Computed values

At the HSE06 level, Co_Ni in monoclinic intermetallic ZrNi2In5 (C2/m) (1 of 8 replaced) shows a substitution energy E_sub of 1.38 eV.